MnPd in P4/mmm, at 6 GPa by GGA-PBEsol (remark: not the ground state) => average Fermi velocity 5.242 10⁵ m/s, spin polarisation of the electronic states near the Fermi level -44.13 %, highest spin magnetic moment among all atomic sites 3.676 μ_B [measured: MnPd (CuAuI type, P4/mmm) at ambient pressure: ordered moment = 4.4 μB (for Mn, 298 K, neutron diffraction)]
Cs1 Gd1 S1 Se1 in P2/m by HSE => average volume per atom 31.7 Å^3/atom